Simulation summary

| Compound | Space group | Method | Density [g/cm^3] | E_compound − E_competing phases [meV per atom] | Cohesive energy (E_coh) [eV per atom] | expt. |
|---|---|---|---|---|---|---|
| monoclinic SnO2 | C2/m, monoclinic | r²SCAN | 6.67 | 40 | 4.77 | SnO2 (P42/mnm): density 6.95 g/cm³ (298 K); SnO2 (tetragonal, P42/mnm): cohesive energy 4.7372 eV per atom (0 K) |